Simulation summary

When Ca2ZrSnN4 (space group R-3m) is calculated with HSE06, the HSE06 Fermi surface complexity factor for electrons is 4.1, the effective mass m* of electrons along the axis of smallest mass from the HSE06 hybrid functional is 0.42 m_0, the maximum eigenvalue of the electron effective mass tensor at the HSE06 level is 0.89 m_0, the smallest HSE06 direct gap between the first and second conduction bands near the band edge is 2.23 eV, the assured N_v*K* for electrons (HSE06) is 4.1 and the assured conduction-band density of states effective mass at the HSE06 level is 1.30 m_0. When Sc4RuGa3 (space group P4/mmm) is calculated with r2SCAN, the plasma energy ħω_p (r2SCAN) is 3.37 eV, the r2SCAN resistivity of a square wire of width 8 nm at 300 K is 39.8 micro-ohm cm, the ρ_ph(77 K) from Ziman's formula with r2SCAN is 3.27 micro-ohm cm, the r2SCAN Drude scattering time τ at 300 K is 19.9 fs, the r2SCAN phonon-limited TCR at 300 K is 0.368 % per K and the ρ_max/ρ_min over crystal directions is 1.22. When Hf2B3 (space group Cmcm) is calculated with r²SCAN+rVV10, the bulk modulus B_0 is 234 GPa. When Li6BeO4 (space group P63mc) is calculated with HSE06, the computed bandgap energy is 6.79 eV. When InSbS3 (space group R3m) is calculated with r2SCAN, the ε_∞ is 10.67. We ran r²SCAN+rVV10 on germanium(II) selenide (space group R-3m) and found that its shear modulus is 14 GPa and its Young's modulus E is 36 GPa. When Ge3P4 (space group I-42m) is calculated with r2SCAN, the heat of formation is 0.03 eV per atom. When Y2Cr2O7 (space group I41/a) is calculated with HSE06 (remark: without spin-orbit coupling), the hole Fermi surface complexity factor (HSE06) is 2.6, the m_h* in the lightest direction (HSE06) is 3.60 m_0, the maximum effective mass of holes over all directions with the HSE06 hybrid functional is 5.89 m_0 and the min[E_VB1(k) − E_VB2(k)] for the top two valence bands near the VBM (HSE06) is 0.00 eV.